- intermediate species in the vapor-phase ligand exchange of HfF4 with Al(CH3)3 producing Hf(CH3)F3 and Al(CH3)2F, singlet state, old and new bonds both present: PW6B95-D3(BJ)//ωB97X-D3(BJ) (remark: not checked against measurements) ΔH_298 with respect to the isolated reactants -93.8 kJ/mol
- the product complex of the gas-phase protolysis WF6 + H2O2 → W(OOH)F5 + HF, singlet: PBE0-D3(BJ)//ωB97X-D3(BJ) (remark: not checked against measurements) ΔH_298 with respect to the isolated reactants -17.5 kJ/mol
- reactant complex of the gas-phase reaction Si(CH3)3(N(CH3)2) + Si(OH)(OSiH3)3 → Si(CH3)3(OSi(OSiH3)3) + HN(CH3)2, singlet; second reactant: a molecular model of a lone silanol; surface modeled: silica: ωB97M-V//ωB97X-D3(BJ) (remark: not checked against measurements) ΔH_298 with respect to the isolated reactants -50.5 kJ/mol
- entrance-channel complex of the gas-phase MoOCl3 + AlI3 → MoOCl2I + AlClI2 exchange reaction, doublet state: r2SCAN-D4//ωB97X-D3(BJ) (remark: not checked against measurements) ΔH_298 with respect to the isolated reactants -97.6 kJ/mol
- the reactant complex of the gas-phase protolysis AlH(CH3)2 + CH3OH → Al(CH3O)(CH3)2 + H2, singlet: PW6B95-D3(BJ)//ωB97X-D3(BJ) (remark: not checked against measurements) ΔH_298 with respect to the isolated reactants -80.3 kJ/mol
- reactant complex of the gas-phase reaction HfCpCl3 + cyclo[NHSiH2NHSiH2] → Hf(cyclo[NSiH2NHSiH2])CpCl2 + HCl, singlet; second reactant: a molecular model of a silazane ring of two Si; surface modeled: silicon nitride: PBE0-D3(BJ)//ωB97X-D3(BJ) (remark: not checked against measurements; a structure keeps a stray imaginary mode) ΔH_298 with respect to the isolated reactants -60.1 kJ/mol
- reactant-side complex in the gas-phase protolytic ligand exchange TiBr4 + HN(CH3)2 → Ti(N(CH3)2)Br3 + HBr, spin-zero state: r2SCAN-D4//ωB97X-D3(BJ) (remark: not checked against measurements) ΔH_298 with respect to the isolated reactants -69.5 kJ/mol
- intermediate of the gas-phase oxygen transfer Co(CO)3 + N2O → CoO(CO)3 + N2, doublet, with both the old and the new bonds: r2SCAN-D4//ωB97X-D3(BJ) (remark: not checked against measurements; spin-contaminated) ΔH_298 with respect to the isolated reactants 65.0 kJ/mol